DFT results

crystal	space group	system	method	remark	result
BaZrAs2O8	P-3	-	SevenNet-0 (machine-learned potential)	-	volume 16.7 Å³ per atom
Ir4PdPt3	I4/mmm	-	PBEsol	-	elastic constant C33 453.9 GPa; elastic constant C44 186.0 GPa; Poisson's ratio (Hill average) 0.307; longitudinal speed of sound in a polycrystal 4.965 km/s; transverse speed of sound in a polycrystal 2.618 km/s; elastic Debye temperature 357.7 K
Li3PS4	P-43m	-	PBEsol	-	calculated smallest direct gap 3.118 eV
RhCuAl2	P4/mmm	-	LDA	-	density of states within about 0.2 eV of the Fermi level 0.357 states/eV per atom; mean Fermi velocity 7.103 10⁵ m/s
Ba2CdSeO6	Fm-3m	-	PBEsol+D3(BJ)	doubtful: the gap is so narrow that the bands may be crossed or inverted	calculated band gap 0.02 eV
MgZnO2	P4/mmm	+1% strain along [110], no Poisson relaxation	r2SCAN	-	mean distance to the nearest neighbour 2.117 Å; shortest distance from O to its first shell of neighbours 2.117 Å; longest distance from O to its first shell of neighbours 2.143 Å
BaRh3Ge2	P6/mmm	-	LDA	doubtful: the k-mesh, or the interpolation on it, may be too coarse	density of states within about 0.2 eV of the Fermi level 0.278 states/eV per atom
CaPd2Sn	R-3m	+4.5% strain along [1-100], no Poisson relaxation	HSE06	-	lowest optical phonon at the zone centre (negative if imaginary) 79.26 cm⁻¹
Cu2SiS2Te	Imm2	at 8 GPa	HSEsol	-	calculated band gap 1.54 eV
Ba2FeAgO6	Fm-3m	-	PBEsol+SOC	not the ground state	net magnetic moment 0.33 μB per atom
WMo2VC4	Pmm2	-	r²SCAN-L	doubtful: it includes the strain energy of another functional's geometry	formation energy -0.20 eV per atom
ScAgSn	Imm2	on the lattice of ScAgGa	r2SCAN	-	mean distance to the nearest neighbour 2.709 Å; mean distance from the Sn site to its 10 nearest neighbours 2.913 Å